Calculated properties

a calculation of effective masses (r2SCAN on HSE06+D3's structure, without spin-orbit coupling) predicts that HfGeTe₄ (Cmc2₁) has a lowest hole effective mass in any crystal direction of 0.31 mₑ, a largest principal effective mass of holes of 0.87 mₑ, an energy separation between the highest and second-highest valence bands at the VBM k-point of 0.32 eV, a minimum energy separation to the next conduction band for states near the CBM of 0.00 eV and a minimum energy spacing between the highest and second-highest valence bands near the band edge of 0.22 eV. r²SCAN gives La2C2I (Pnma) a cell volume per atom of 24.2 Å³ per atom. r2SCAN+rVV10 gives CsCuO2 (Cmcm) a net magnetic moment μ of 0.00 Bohr magnetons per atom. anisotropic Eliashberg theory in PBEsol gives A15 Mo3Ga (Pm-3n) a Tc obtained by solving the anisotropic Eliashberg equations of 0.6 K. Measurements on Mo3Ga (Pm-3n) find a superconducting temperature of 0.76 K (A15). r²SCAN predicts that NaCaP (F-43m) has a formation enthalpy of -1.00 eV/atom. r²SCAN gives ZnTe (F4̄3m) an electron DOS mass of 0.116 mₑ, an effective electron mass mn* in the direction of lowest mass of 0.121 mₑ, a m*e along the heaviest axis of 0.121 mₑ, an interband spacing to the next-higher band at the electron band edge of 3.01 eV, a hole DOS mass of 1.559 mₑ and a lowest hole effective mass in any crystal direction of 0.503 mₑ. In experiments on it, the electron mass is 0.12 m_e (weighted average over directions) and the hole mass is 0.6 m_e (300 K). r²SCAN gives AlPS₄ (P4̄2c) an electron DOS mass of 1.12 mₑ, a r2SCAN conduction-band effective mass in the lightest direction of 0.78 mₑ, a m*e along the heaviest axis of 1.44 mₑ, an interband spacing to the next-higher band at the electron band edge of 0.71 eV, a hole DOS mass of 1.35 mₑ and a lowest hole effective mass in any crystal direction of 1.09 mₑ. r2SCAN+rVV10, averaged at 300 K gives Cd₂SbI (Pna2₁) a direction-averaged hole mass of 1.02 mₑ. r²SCAN gives Rh2Te3 (R-3) a computed band gap of 0.00 eV. r²SCAN gives Sc₄Ge₂C (I4/mmm) a net magnetic moment μ of 0.00 Bohr magnetons per atom. a learned potential, harmonic, on a structure that the potential relaxed and DFT didn't predicts that CaCu₂Cd₃ (P6/mmm) (element: Ca) has a frequency of the softest zone-centre optic mode with a machine-learning interatomic potential (negative when imaginary) of 42 cm⁻¹, a ML-potential frequency of the top Gamma-point phonon excluding the LO shift of 209 cm⁻¹, a lowest vibrational wavenumber among modes that double the unit cell (machine-learned force field, negative when imaginary) of -24 cm⁻¹, a most negative phonon frequency (MLIP, 0 if no imaginary modes) of -24 cm⁻¹ and a maximum phonon frequency (machine-learning potential) of 236 cm⁻¹. an optimally tuned hybrid (PBE-based) predicts that Cs2Hg3Se4 (Ibam) has a short-range HFX fraction αSR (tuned) of 28.4 % and a second central moment of the Wannier function used in the tuning procedure of 4.57 Å².